{"compound": "Nb₂Ga", "space_group": "I4/mmm", "method": "r2SCAN", "density [g cm⁻³]": 8.263, "average nearest-neighbor distance ⟨d_NN⟩ [Å]": 2.820, "lattice parameter a [Å]": 3.437, "length of lattice vector c [Å]": 8.694, "average distance from the Ga site to its 10 nearest neighbors [Å]": 2.840}
{"compound": "Mg₂ZnHg₄Te₇", "space_group": "R3m", "method": "HSE06", "density [g cm⁻³]": 6.317, "average nearest-neighbor distance ⟨d_NN⟩ [Å]": 2.789, "lattice parameter a [Å]": 4.582, "length of lattice vector c [Å]": 78.47, "average distance from the Zn site to its 4 nearest neighbors [Å]": 2.736}
{"compound": "In₄NPBi₂", "space_group": "P3m1", "method": "PBEsol", "density [g cm⁻³]": 7.382, "average nearest-neighbor distance ⟨d_NN⟩ [Å]": 2.583, "lattice parameter a [Å]": 3.689, "length of lattice vector c [Å]": 17.60, "average distance from the Bi site to its 4 nearest neighbors [Å]": 3.192}
{"compound": "Pt₂BiN₃", "space_group": "P2₁", "method": "r2SCAN", "density [g cm⁻³]": 11.46, "average nearest-neighbor distance ⟨d_NN⟩ [Å]": 1.799, "lattice parameter a [Å]": 4.932, "cell length b [Å]": 5.865, "length of lattice vector c [Å]": 6.423, "interaxial angle β in the conventional cell [°]": 90.77}
{"compound": "IrCo₄NiGa₂", "space_group": "R3̄m", "method": "r2SCAN", "density [g cm⁻³]": 10.83, "average nearest-neighbor distance ⟨d_NN⟩ [Å]": 2.452, "lattice parameter a [Å]": 4.077, "length of lattice vector c [Å]": 20.00, "average distance from the Ir site to its 8 nearest neighbors [Å]": 2.517}
{"compound": "SnSeTe", "space_group": "P3m1", "method": "rev-vdW-DF2", "density [g cm⁻³]": 6.450, "average nearest-neighbor distance ⟨d_NN⟩ [Å]": 2.928, "lattice parameter a [Å]": 4.192, "length of lattice vector c [Å]": 5.502, "average distance from the Sn site to its 6 nearest neighbors [Å]": 2.947}
{"compound": "BaSrCu₂Se₂F₂", "space_group": "P4mm", "method": "PBEsol", "density [g cm⁻³]": 6.104, "average nearest-neighbor distance ⟨d_NN⟩ [Å]": 2.497, "lattice parameter a [Å]": 4.095, "length of lattice vector c [Å]": 8.892, "average distance from the Sr site to its 4 nearest neighbors [Å]": 2.467}
{"compound": "cubic Pt₃Al", "system": "ε_biax = -0.8% in the (110) plane", "experiment": "unstrained Pt3Al (phase not stated): density = 17.453 g/cm³ (X-ray)", "method": "r2SCAN", "density [g cm⁻³]": 17.41, "average nearest-neighbor distance ⟨d_NN⟩ [Å]": 2.729, "shortest Pt–neighbor distance in the first coordination shell [Å]": 2.729, "maximum distance from Pt to its first-shell neighbors [Å]": 2.772, "relative change in the (110) interplanar spacing [%]": 0.737}
{"compound": "AgSmO₂", "space_group": "R3̄m", "method": "PBEsol", "density [g cm⁻³]": 8.561, "average nearest-neighbor distance ⟨d_NN⟩ [Å]": 2.378, "lattice parameter a [Å]": 3.554, "length of lattice vector c [Å]": 15.44, "average distance from the Ag site to its 6 nearest neighbors [Å]": 2.523}
{"compound": "hafnium monoxide", "space_group": "I4₁md", "method": "r2SCAN", "density [g cm⁻³]": 13.61, "average nearest-neighbor distance ⟨d_NN⟩ [Å]": 2.286, "lattice parameter a [Å]": 3.020, "length of lattice vector c [Å]": 10.40, "average distance from the O site to its 6 nearest neighbors [Å]": 2.304}
{"compound": "mercuric oxide", "space_group": "Pm3̄m", "experiment": "HgO (Pnma): density = 11.14 g/cm³ (293 K, red form)", "method": "r2SCAN", "density [g cm⁻³]": 13.45, "average nearest-neighbor distance ⟨d_NN⟩ [Å]": 2.590, "lattice parameter a [Å]": 2.991, "average distance from the Hg site to its 8 nearest neighbors [Å]": 2.590}
{"compound": "GeZrO3", "space_group": "R3m", "method": "HSE06", "density [g cm⁻³]": 4.917, "average nearest-neighbor distance ⟨d_NN⟩ [Å]": 1.974}
{"compound": "TiNi6As", "space_group": "P4/mmm", "method": "r2SCAN", "density [g cm⁻³]": 8.724, "average nearest-neighbor distance ⟨d_NN⟩ [Å]": 2.515, "lattice parameter a [Å]": 3.560, "length of lattice vector c [Å]": 7.133, "average distance from the As site to its 12 nearest neighbors [Å]": 2.515}
{"compound": "Zn3SiO2F6", "space_group": "P-3m1", "method": "HSE06+D3", "density [g cm⁻³]": 4.103, "average nearest-neighbor distance ⟨d_NN⟩ [Å]": 1.756, "lattice parameter a [Å]": 6.127, "length of lattice vector c [Å]": 4.609, "average distance from the O site to its 3 nearest neighbors [Å]": 1.839}
{"compound": "PbFe2ZrO6", "space_group": "R32", "method": "r2SCAN", "density [g cm⁻³]": 7.159, "average nearest-neighbor distance ⟨d_NN⟩ [Å]": 2.025, "lattice parameter a [Å]": 5.520, "length of lattice vector c [Å]": 13.35, "average distance from the Fe site to its 6 nearest neighbors [Å]": 2.030}
{"compound": "MgTaCo₂", "space_group": "Fm3̄m", "method": "r2SCAN", "density [g cm⁻³]": 9.925, "average nearest-neighbor distance ⟨d_NN⟩ [Å]": 2.599, "lattice parameter a [Å]": 6.002, "average distance from the Co site to its 8 nearest neighbors [Å]": 2.599}